Simulation summary

InGaZnO4 (amorphous, low density, 4.75 g/cm³), O atom (bonded to 2 Ga and 1 Zn at 1.91 to 2.04 Å), no defects, quench #5; HSE06 on r2SCAN geometries (remark: such values missed their lab check; a learned potential made the glass); NQCC C_Q for ¹⁷O: 4.10 MHz